Computed values

We ran rev-vdW-DF2//r2SCAN+rVV10 on tetrakis(dimethylamido)hafnium adsorbed on a full inhibitor layer of acetic acid (bound by AcOH → C2H3O2* + ½ H2; 6.8 per nm²) on bare Co(0001) (1.47 nm² cell) (remark: not checked against measurements) and found that its adsorption energy for molecular (undissociated) adsorption, negative if favorable is -0.56 eV.
We ran r2SCAN+rVV10 on bis(ethylcyclopentadienyl)ruthenium adsorbed on a full inhibitor layer of bis(dimethylamino)dimethylsilane (bound by SiMe2(NMe2)2 + H* → SiC4H12N* + C2H7N; 0.7 per nm²) on methylated a-SiO2 slab modeling SiOCH, bearing 2.8 Si-CH3 groups and 1.4 OH groups per nm² (slab cell with a surface area of 1.45 nm²) (remark: not checked against measurements; one patch of a glass that a learned potential made; the slab may have a lower form) and found that its adsorption energy for molecular (undissociated) adsorption, negative if favorable is -0.76 eV.
When H2 adsorbed on bare Ru(10-10) surface (slab cell with a surface area of 0.92 nm²) is calculated with optB88-vdW//r2SCAN+rVV10 (remark: not checked against measurements; its electronic state is in doubt; r2SCAN+rVV10's magnetism here may be an artefact; the adsorbed molecule has a nearly broken bond), the adsorption energy for molecular (undissociated) adsorption, negative if favorable is -0.52 eV.
We ran r2SCAN+rVV10 on HfCl4 adsorbed on a full inhibitor layer of acetic acid (bound by AcOH → C2H3O2* + ½ H2; 6.7 per nm²) on bare Cu(111) surface (slab cell with a surface area of 1.48 nm²) (remark: not checked against measurements; the inhibitors move aside, over an unknown barrier) and found that its adsorption energy for molecular (undissociated) adsorption, negative if favorable is -1.05 eV.
When tris(tert-butoxy)(hydroxy)silane adsorbed on amorphous Si3N4 with 4.3 NH2 and 4.3 NH per nm² (1.16 nm² cell) is calculated with optB88-vdW//r2SCAN+rVV10 (remark: not checked against measurements; crowded by its periodic images; one patch of a glass that a learned potential made; the slab has a lower form), the adsorption energy for molecular (undissociated) adsorption, negative if favorable is -1.69 eV.
We ran rev-vdW-DF2//r2SCAN+rVV10 on bis(cyclopentadienyl)ruthenium adsorbed on a full inhibitor layer of 3-hexyne (bound by hexyne → C6H9* + ½ H2; 2.8 per nm²) on bare TiN(100) surface (slab cell with a surface area of 1.78 nm²) (remark: not checked against measurements; its electronic state is in doubt) and found that its adsorption energy for molecular (undissociated) adsorption, negative if favorable is -0.55 eV.
We ran HSE06-D3(BJ)//r2SCAN+rVV10 on benzotriazole adsorbed on OH-terminated amorphous Al2O3 (7.2 OH nm⁻²) (slab cell with a surface area of 1.11 nm²) (remark: not checked against measurements; includes a surface proton's move; one patch of a glass that a learned potential made; the slab has a lower form) and found that its adsorption energy for molecular (undissociated) adsorption, negative if favorable is -1.56 eV.
We ran rev-vdW-DF2//r2SCAN+rVV10 on tricarbonyl(trimethylenemethane)ruthenium adsorbed on a full inhibitor layer of trimethoxy(propyl)silane (bound by Si(nPr)(OMe)3 + H* → SiC5H13O2* + CH4O; 2.5 per nm²) on OH-terminated amorphous HfO2 (6.7 OH nm⁻²) (slab cell with a surface area of 1.19 nm²) (remark: not checked against measurements; one patch of a glass that a learned potential made) and found that its adsorption energy for molecular (undissociated) adsorption, negative if favorable is -0.43 eV.